First-principles data

| crystal | symmetry | method | result |
|---|---|---|---|
| UAgErS4 | Imma, #74 | r²SCAN+rVV10 | mean atomic volume 24.8 A^3/atom |
| Pt8Sr3Ge | R3m, #160 | r2SCAN | ε″ (interband, 3 eV) 12; ε″ (interband, 5 eV) 5.9 |
| Fe5Ni3 | Fmmm | r2SCAN | mean imaginary part of the interband dielectric function from 800 to 2500 nm 27 |
| K2RbGeSe3 | C2/m, #12 | HSE06 | theoretical band gap Eg 2.87 eV |
| Cd2Rb2Se2S | C2/m, #12 | HSE06 | theoretical band gap Eg 2.29 eV |
| Zr7Ca2O16 | R-3, #148 | r2SCAN | shear modulus of elasticity 92.4 GPa; modulus of elasticity in tension 237 GPa; Poisson ratio (ν) 0.29; D_calc 5.22 g cm⁻³; bulk modulus of elasticity 184 GPa; universal elastic anisotropy (AU) 0.22 |
| AmBa2TeO6 | R-3, #148 | r2SCAN | theoretical energy gap Eg in the insulating spin channel 1.93 eV |
| NiMg2Ge2 | C2/m, #12 | r2SCAN | unscreened Drude plasma frequency ħω_p 4.77 eV; smallest principal Drude plasma energy ħω_p 3.68 eV; lowest bulk plasmon energy 15.78 eV; solar absorptance at zero transmittance 44 %; visible light transmittance of a 10 nm film 23 %; hyperbolic spectral bandwidth Δ(ħω) 0.00 eV |
| InTa(PO4)2 | C2/m | r2SCAN | P–O nearest-neighbor distance 1.48 Å; Ta–O nearest-neighbor distance 1.94 Å; In–O nearest-neighbor distance 2.88 Å |
| dicobalt germanide (Co2Ge) | P4/nmm, #129 | r2SCAN | CIELAB lightness 80; CIE a* 0.00; b* 6; CIE 1976 a,b chroma 6 |
| Zr3ON | R-3, #148 | r2SCAN | zirconium electric field gradient (Vzz) 6.11 ×10²¹ V/m²; quadrupole asymmetry parameter for zirconium 0.37; magnitude of the Zr quadrupole coupling constant 26.0 MHz; max. NQR freq. (Zr) 7.61 MHz; oxygen electric field gradient (Vzz) -1.59 ×10²¹ V/m²; quadrupole asymmetry parameter for oxygen 0.00 |
| Al2VBr8 | C2/c | r²SCAN+U+rVV10 | ΔE to next VB (same spin) 0.02 eV |